Computed values

Crystal & Space group & Functional & Remark & Mixing enthalpy with respect to Cmcm Sc$_{4}$AsS$_{2}$ and Cmcm Sc$_{4}$PS$_{2}$ [meV atom⁻¹] \\
\hline
orthorhombic Sc$_{8}$AsPS$_{4}$ & Amm2, orthorhombic & MACE-MPA-0 (machine-learned potential) & doubtful: the cell and its end members may not have kept one structure & -0.329 \\